First-principles data

[HSEsol] Ru4WTa5 (P4/mmm): density of states within about 0.2 eV of the Fermi level = 0.721 states/eV per atom
[EAM (force field)] Co2TiZr (Fm-3m), (111)-plane biaxial strain: -1.6%: energy relative to the unstrained cell = 6.519 meV/atom, mean in-plane stress, positive in tension = -4.392 GPa
[r2SCAN+rVV10] YPt2Pb (P63/mmc): density of states within about 0.2 eV of the Fermi level = 0.478 states/eV per atom
[HSE06] ErAsO4 (I41/a) (remark: doubtful): electron effective mass = 0.92 m_e
[optB88-vdW] Ni4TaZrTe6 (Pm): density of states within about 0.4 eV of the Fermi level = 0.729 states/eV per atom
[PBEsol] InPdCoHf (P42/mmc): volume = 16.0 Å³/atom
[SevenNet-l3i5 (machine-learned potential)] Co6SiSb (P4/mmm), -2.25% uniaxial strain along [001]: volume = 11.9 Å³/atom
[HSE06+BSE] tantalum pentoxide (Pmma): refractive index at 589 nm with excitons = 2.410 [measured: Ta2O5 (phase not stated): refractive index 2.28 (at 400 nm)]
[r²SCAN] Mo2Ta2CN3 (P3m1), -1% [0001] uniaxial strain: volume = 10.5 Å³/atom
[HISS+SOC] polar orthorhombic hafnium oxide (Pca21), strained +3.38% in shear between [010] and [001]: calculated smallest direct gap = 7.243 eV [measured: unstrained HfO2 (phase not stated): smallest direct gap 5.9 eV]
[PBEsol] In2SnF6 (Fm-3m): bulk modulus = 20 GPa
[PET-OMAD-S (machine-learned potential)] GaIn5Sb6 (P3m1): bulk modulus = 42 GPa